First-principles data

We ran Stillinger-Weber (force field) on Cd<sub>2</sub>SeTe<sub>2</sub>Zn (P3m1, no. 156) and found that its bulk modulus B is 49 GPa.
We ran PET-OMAD-S (machine-learned potential) on BaBi<sub>2</sub>LaSb<sub>2</sub> (Cm, no. 8) and found that its cell volume per atom is 34 Å³ per atom.
We ran DFT-LDA on C (Fd-3m, no. 227) (+2% (001) biaxial strain, out-of-plane dimension fixed) (remark: without LO-TO splitting) and found that its highest optical phonon frequency at Γ is 1292 cm-1. As measured, unstrained C (diamond, Fd-3m) has a highest zone-centre phonon of 1332.3 cm⁻¹ (Raman).
We ran DFT-LDA on NbSSe (P-3m1, no. 164) and found that its electronic DOS in a window of about ±0.2 eV centered on the Fermi energy is 0.888 states/eV per atom.